With strained cells' levels (r²SCAN, without spin-orbit coupling), we obtain for CsLaTe₂ (R3̄m, rhombohedral) a holes' deformation potential of 2.2 eV.